Computed values

| Formula | System | Theory | Remark | Result |
|---|---|---|---|---|
| amorphous oxide with a metal composition of In:Ga:Zn = 10:1:1 | O atom (bonded to 3 In and 1 Zn; 3.29 Å from the defect) at interstitial H (charge +1; as a hydroxyl; nearest metals In at 2.6 Å, In at 2.6 Å, Ga at 2.7 Å, In at 3.1 Å and Zn at 3.2 Å) | r²SCAN | such values missed their lab check; a learned potential made the glass; the sign means little, as η is near 1 | ¹⁷O QCC (C_Q) 1.93 MHz; asymmetry parameter of the nuclear quadrupole interaction 0.91 |
| a-InGaZnO4 (low density, 5.53 g/cc) | O atom (bonded to 3 In and 1 Zn; 2.75 Å from the defect) at an O vacancy holding one H (charge +1; as H on metal; the missing O was bonded to 4 In; nearest metals In at 2.2 Å, In at 2.3 Å, In at 2.5 Å, In at 2.5 Å and Ga at 3.5 Å) | HSE06 on r2SCAN geometries | such values missed their lab check; a learned potential made the glass | ¹⁷O QCC (C_Q) -2.72 MHz |
| amorphous oxide with a metal composition of In:Ga:Zn = 4:2:3 | O atom (bonded to 3 In and 1 Ga; 2.92 Å from the defect) at interstitial H (charge -1; as H on metal; nearest metals In at 1.9 Å, In at 1.9 Å, Ga at 2.8 Å, Ga at 2.9 Å and In at 3.2 Å) | HSE06 on r2SCAN geometries | such values missed their lab check; a learned potential made the glass; usually not the lowest form at this charge; the sign means little, as η is near 1 | ¹⁷O QCC (C_Q) -1.14 MHz |
| amorphous In-Ga-Zn oxide (In:Ga:Zn = 1:1:4) | O atom (bonded to 2 In and 2 Zn; 2.88 Å from the defect) at an O vacancy (charge 0; the missing O was bonded to 1 In, 1 Ga and 1 Zn; nearest metals In at 1.1 Å, Zn at 1.8 Å, Ga at 2.9 Å, Zn at 3.1 Å and Zn at 3.3 Å) | LAK on r2SCAN geometries | such values missed their lab check; a learned potential made the glass | ¹⁷O QCC (C_Q) 3.34 MHz |
| amorphous oxide with a metal composition of In:Ga:Zn = 1:4:1 | O atom (bonded to 3 Ga; 3.17 Å from the defect) at an O vacancy (charge +2; the missing O was bonded to 1 In and 2 Ga; nearest metals In at 2.2 Å, Ga at 2.7 Å, Ga at 2.8 Å, In at 3.3 Å and Ga at 3.5 Å) | r²SCAN | such values missed their lab check; a learned potential made the glass | ¹⁷O QCC (C_Q) 4.25 MHz; asymmetry parameter of the nuclear quadrupole interaction 0.58 |
| non-crystalline Ga-Zn oxide of metal composition Ga:Zn = 1:5 | O atom (bonded to 4 Zn; 2.87 Å from the defect) (the higher in coupling of 2 such) at an O vacancy holding two H (charge +2; as one H on metal and a hydroxyl; the missing O was bonded to 2 Ga and 1 Zn; nearest metals Ga at 1.4 Å, Zn at 1.9 Å, Ga at 2.3 Å, Zn at 3.6 Å and Zn at 3.6 Å) | r²SCAN | such values missed their lab check; a learned potential made the glass; includes a lasting rearrangement of the glass | ¹⁷O QCC (C_Q) 1.74 MHz; asymmetry parameter of the nuclear quadrupole interaction 0.46 |
| non-crystalline In-Zn oxide of metal composition In:Zn = 5:1 | O atom (bonded to 3 In; to 4 In without the defect; 2.77 Å from the defect) at interstitial H (charge -1; as a hydroxyl; nearest metals In at 2.4 Å, In at 2.6 Å, In at 2.6 Å, In at 2.9 Å and In at 3.0 Å) | r²SCAN | such values missed their lab check; a learned potential made the glass; it may ionize in a larger cell; metals trap two of the electrons, and in HSE06 such forms are almost never as stable as charge +1; includes a lasting rearrangement of the glass; the sign means little, as η is near 1 | ¹⁷O QCC (C_Q) 4.31 MHz; asymmetry parameter of the nuclear quadrupole interaction 0.92 |
| amorphous In-Ga-Zn oxide (In:Ga:Zn = 3:1:2) | O atom (bonded to 2 In and 2 Zn at 1.95 to 2.44 Å), defect-free, quenched sample 3 | r2SCAN with semicore states | such values missed their lab check; a learned potential made the glass | ¹⁷O QCC (C_Q) 2.81 MHz |
| amorphous oxide with a metal composition of In:Ga:Zn = 2:1:1 | O atom (bonded to 2 In and 1 Ga; 2.64 Å from the defect) at an O vacancy holding one H (charge +1; as H on metal; the missing O was bonded to 2 Ga and 1 Zn; nearest metals Ga at 1.9 Å, Zn at 1.9 Å, Ga at 2.4 Å, Ga at 2.4 Å and Ga at 3.4 Å) | r²SCAN | such values missed their lab check; a learned potential made the glass | ¹⁷O QCC (C_Q) 2.94 MHz; asymmetry parameter of the nuclear quadrupole interaction 0.34 |
| amorphous oxide with a metal composition of In:Ga:Zn = 1:3:6 | O atom (bonded to 1 Ga and 2 Zn; to 2 Ga and 2 Zn without the defect; 3.97 Å from the defect) at an O vacancy (charge +2; the missing O was bonded to 1 Ga and 3 Zn; nearest metals Zn at 2.1 Å, Zn at 2.4 Å, Ga at 2.5 Å, Ga at 2.9 Å and Zn at 3.2 Å) | r²SCAN | such values missed their lab check; a learned potential made the glass; the structure isn't a minimum in HSE06; includes a lasting rearrangement of the glass | ¹⁷O QCC (C_Q) 4.11 MHz; asymmetry parameter of the nuclear quadrupole interaction 0.66 |
| amorphous oxide with a metal composition of In:Ga:Zn = 1:3:2 | O atom (bonded to 2 Ga and 1 Zn; 3.31 Å from the defect) at an O vacancy holding one H (charge -1; as H on metal; the missing O was bonded to 1 In, 1 Ga and 2 Zn; nearest metals Ga at 1.5 Å, Zn at 1.9 Å, Zn at 2.6 Å, In at 2.7 Å and Ga at 3.6 Å) | r²SCAN | such values missed their lab check; a learned potential made the glass; it may ionize in a larger cell; metals trap two of the electrons, and in HSE06 such forms are almost never as stable as charge +1 | ¹⁷O QCC (C_Q) 3.36 MHz; asymmetry parameter of the nuclear quadrupole interaction 0.89 |
| non-crystalline In-Ga oxide of metal composition In:Ga = 1:5 | O atom (bonded to 1 In and 2 Ga at 1.85 to 2.11 Å) (the higher in coupling of 2 such), defect-free, quenched sample 2 | LAK on r2SCAN geometries | such values missed their lab check; a learned potential made the glass | ¹⁷O QCC (C_Q) 4.82 MHz |